formula, symmetry, case, theory, A_iso(¹³C) [MHz], dipolar ¹³C hyperfine coupling constant T (A∥ = a_iso + 2T) [MHz], Voronoi atomic spin population ρ [electrons]
4H-silicon carbide, #186, "substitutional vanadium impurity at the Si site neighboring the C vacancy, 4H polytype, charge +1, spin 1, on the hexagonal site of C and the hexagonal site of Si, about C3v symmetry, nucleus: C with 4 Si at 1.86 to 1.91 Å, 3.48 Å from the atom with the most spin, mean of 6 alike", PBEsol on HSE06 geometries, 3.29, 1.58, 0.028